| Compound | Symmetry | Case | Functional | Remark | Conduction-band effective mass [m_0] |
|---|---|---|---|---|---|
| C9H8ClNO3 | P-1 | at 1.5 GPa | TASK | - | 4.28 |
| Ca2CO4 | Pnma | - | r2SCAN | - | 0.81 |
| Ge3SiC4 | P-6m2 | +2% uniaxial strain along [11-20], other dimensions held | GFN1-xTB (tight binding) | doubtful: it relaxed to a cell whose proportions differ from the given one's by over 8% | 0.57 |
| Ce2HfO6 | P-3m1 | - | LAK | doubtful | 4.79 |
| NaBaAs | P-62m | - | HSE06 | - | 0.18 |
| C18H8N4O2 | C2/m | - | optB86b-vdW | doubtful | 1.47 |
| TiSHCl | R3m | (0001) biaxial strain, ε = -1.6% | r²SCAN+D3(BJ) | - | 1.42 |
| monoclinic benzene (C6H6) | P2_1/c | - | mTASK | doubtful | 2.26 |
| NaB6C | Amm2 | (001) biaxial strain, ε = +2% | HSE06 | - | 0.35 |
| Li2SrPH | Cmcm | - | r2SCAN | - | 0.84 |
| KPH | P1 | -3% uniaxial strain parallel to [100] | vdW-DF2 | - | 0.46 |
| SiBi4Se7 | P-3m1 | - | r²SCAN+rVV10 | - | 0.18 |